Calculated properties

When an Au–Bi defect pair (Au_Si–Bi_Si) in diamond cubic elemental silicon (charge +1, spin 3/2, about C3v symmetry, nucleus: Si with 3 Si at 2.34 Å and 1 Bi at 2.62 Å, 4.41 Å from the atom with the most spin, mean of 3 alike) is calculated with HSE (remark: the ground state is unsure; the isotropic part lacks core polarization), the smallest-magnitude principal value of the ²⁹Si hyperfine tensor is 1.28 MHz, the ²⁹Si hyperfine parameter A2 (principal values ordered by magnitude) is 1.38 MHz and the ²⁹Si principal hyperfine coupling constant of largest magnitude is -5.95 MHz.

We ran HSE on a Si–Ti defect pair (Si_N–Ti_Si) in beta-trisilicon tetranitride in P6_3/m, hexagonal (charge 0, spin 1/2, on the N site with 3 Si at a mean 1.73 Å, about Cs symmetry, nucleus: Si with 3 N at 1.73 to 1.82 Å and 1 Ti at 2.32 Å, 2.32 Å from the atom with the most spin) (remark: the isotropic part lacks core polarization) and found that its smallest-magnitude principal value of the ²⁹Si hyperfine tensor is 65.5 MHz, its ²⁹Si hyperfine parameter A2 (principal values ordered by magnitude) is 67.3 MHz and its ²⁹Si principal hyperfine coupling constant of largest magnitude is 75.0 MHz.

We ran HSE on a B–B defect pair (B_Si–B_Si) in zinc-blende carborundum (3C polytype, charge -1, spin 1/2, about Cs symmetry, nucleus: Si with 4 C at 1.88 to 1.90 Å, 4.92 Å from the atom with the most spin, mean of 2 alike) (remark: the isotropic part lacks core polarization) and found that its smallest-magnitude principal value of the ²⁹Si hyperfine tensor is -7.64 MHz, its ²⁹Si hyperfine parameter A2 (principal values ordered by magnitude) is -7.80 MHz and its ²⁹Si principal hyperfine coupling constant of largest magnitude is -14.2 MHz.